With DFT-r2SCAN, we obtain for Sc5Rh3 (space group P63/mcm) a resistivity–mean free path product along the worst axis of 25.3 ×10⁻¹⁶ Ω m².
Calculations on HoWC2 (space group Pnma) with DFT-r2SCAN yield a resistivity–mean free path product along the worst axis of 32.0 ×10⁻¹⁶ Ω m².
Calculations on CaMn3Al9 (space group C2/m) with DFT-r2SCAN yield a resistivity–mean free path product along the worst axis of 29.4 ×10⁻¹⁶ Ω m².
Calculations on LaY3Ag4 (space group P4/mmm) with DFT-r2SCAN yield a resistivity–mean free path product along the worst axis of 18.5 ×10⁻¹⁶ Ω m² and a spin polarisation of the current of -2 %.
With DFT-r2SCAN, we obtain for Ag6HfF12 (space group R-3) a resistivity–mean free path product along the worst axis of 189 ×10⁻¹⁶ Ω m² and a spin polarisation of the current of -100 %.
With DFT-r2SCAN, we obtain for Ag5Au6Zn (space group C2/m) a resistivity–mean free path product along the worst axis of 11.4 ×10⁻¹⁶ Ω m².
With DFT-r2SCAN, we obtain for MgZr3Mn2 (space group P4/mmm) a resistivity–mean free path product along the worst axis of 19.1 ×10⁻¹⁶ Ω m² and a spin polarisation of the current of 28 %.
With DFT-r2SCAN, we obtain for Mg2Ga5 (space group C2/m) a resistivity–mean free path product along the worst axis of 9.55 ×10⁻¹⁶ Ω m².